First-principles data

diamond cubic elemental silicon, substitutional Te complexed with O at an interstitial site, charge +2, atom: Te with 4 Si at 2.57 to 2.63 Å and 1 O at 3.04 Å, part of the defect; HSE06 ΔSCF on r2SCAN geometries (remark: such values missed their lab check, which had only other elements; one k-point can split like atoms by about 0.3 eV); core-level Te 3d binding-energy shift (relative to Te on Si's site at charge +2) -0.16 eV